Calculated properties

| formula | space group | case | method | remark | result |
|---|---|---|---|---|---|
| diamond cubic Si | - | defect pair of O at an interstitial site and N on a lattice site (Oᵢ–N_Si), charge 0, spin 1/2, about C1 symmetry, nucleus: Si with 4 Si at 2.35 to 2.36 Å, 3.74 Å from the atom with the most spin | HSE06 hybrid DFT | - | N↑ − N↓ in the atom's Voronoi cell 0.036 electrons; s-projected spin magnetization within the atom's PAW sphere 0.004 electrons; site-projected net spin of p character (PAW sphere) 0.011 electrons; d-projected spin magnetization within the atom's PAW sphere 0.002 electrons |
| monoclinic HfO₂ | - | Au at an interstitial site (Auᵢ), charge +2, spin 1/2, about Ci symmetry, nucleus: Hf with 7 O at 2.04 to 2.22 Å, 2.99 Å from the atom with the most spin, mean of 2 alike | PBEsol on HSE06 geometries | this charge is never the stable one | N↑ − N↓ in the atom's Voronoi cell -0.003 electrons |
| α-quartz SiO2 | P3221 | Fe on Si's site, charge +1, spin 3/2, about C2 symmetry, nucleus: Si with 4 O at 1.59 to 1.66 Å, 3.21 Å from the atom with the most spin, mean of 2 alike | PBEsol on HSE06 geometries | - | N↑ − N↓ in the atom's Voronoi cell 0.017 electrons |
| β-Si3N4 | P63/m | C on N's site next to P on Si's site, charge -1, spin 1/2, on the N site with 3 Si at a mean 1.74 Å, about Cs symmetry, nucleus: Si with 4 N at 1.71 to 1.74 Å, 5.87 Å from the atom with the most spin, mean of 2 alike | HSE06 hybrid DFT | this charge is never the stable one | N↑ − N↓ in the atom's Voronoi cell 0.006 electrons; s-projected spin magnetization within the atom's PAW sphere 0.002 electrons; site-projected net spin of p character (PAW sphere) 0.002 electrons; d-projected spin magnetization within the atom's PAW sphere 0.001 electrons |